We ran ωB97M-V/SMD//B3LYP-D4 on the aqueous SiF₃-OSi(OH)F₂ + HF₂⁻ reaction (Si–O cleavage, SiO₂ cluster model) (3 further explicit waters, etchant at 1 mol/L, associative path) (remark: this method missed its lab check; the change with temperature is unreliable) and found that its Gibbs energy barrier at 80 °C (largest rise from the reactants or any minimum reached first) is 24.2 kJ/mol and its log10 of the Eyring rate per bond in s⁻¹ (80 °C, 1 mol/L of etchant) is 9.3.
When the aqueous cleavage of the Si-H bond of Si(OSiH3)3-H (a cluster model of silicon's native oxide) by HF (3 further explicit waters, etchant at 1 mol/L, associative path) is calculated with DLPNO-CCSD(T)/CBS//B3LYP-D4 plus ωB97M-V/SMD solvation (remark: this method missed its lab check), the Gibbs energy of the reactant complex relative to the separated reactants (25 °C) is 37.9 kJ/mol, the Gibbs energy of the first transition state relative to the separated reactants (Si-F forms and H transfer, 25 °C) is 75.1 kJ/mol, the Gibbs energy of the intermediate relative to the separated reactants (adduct, 25 °C) is 65.6 kJ/mol, the Gibbs energy of the second transition state relative to the separated reactants (Si-H breaks and 2 H transfers, 25 °C) is 95.3 kJ/mol and the Gibbs energy of the product complex relative to the separated reactants (25 °C) is -71.5 kJ/mol.
We ran r2SCAN-D4//ωB97M-V on the gas-phase reaction Ti(NHMe)4 → TiH(NHMe)3 + HN=CH2 (remark: not checked against measurements; the saddle lies below the separated products) and found that its activation enthalpy at 298 K (one step) is 179.7 kJ/mol.
We ran rev-vdW-DF2 on PH₃ on the clean Ti-terminated TiN(111) surface (coverage 1.08 per nm², reacted: split into PH (on Ti) and 2 × H (on Ti), 2 P-H bonds opened) (remark: the same calculation in r2SCAN+rVV10 missed its lab check; other products may be lower) and found that its reactive adsorption energy from the gas (negative if exothermic) is -5.14 eV.